formula	theory	remark	result
I4/mmm ZrAl3(001) on R-3m NaHoS2(10-14)	r²SCAN+rVV10	this method failed a lab check: work of separation	ideal work of separation 1.61 J/m^2
rhombohedral CdCl2(0001)/rhombohedral Al4C3(0001) stack, coincidence cell 2	r²SCAN+rVV10 with HSE06 band edges	-	ΔE_v (CdCl2 relative to Al4C3) -4.17 eV; ΔE_c (CdCl2 relative to Al4C3) -1.45 eV
P-3m1 ZrSe2(0001) on R-3m RbLuS2(0001)	r²SCAN+rVV10	-	ideal work of separation 0.420 J/m^2; shortest nearest-neighbor distance across the interface 3.55 Å; interface dipole (ID) 3.54 eV
In0.875Ga0.125As/In0.8125Ga0.1875As0.75P0.25 heterostructure, coherently strained to (110)-oriented InAs0.75P0.25	HSE06 + SOC	-	ΔE_c (In0.8125Ga0.1875As0.75P0.25 relative to In0.875Ga0.125As) 0.0765 eV; ΔE_v (In0.875Ga0.125As relative to In0.8125Ga0.1875As0.75P0.25) 0.0587 eV; theoretical energy gap of In0.875Ga0.125As 0.333 eV; theoretical energy gap of In0.8125Ga0.1875As0.75P0.25 0.468 eV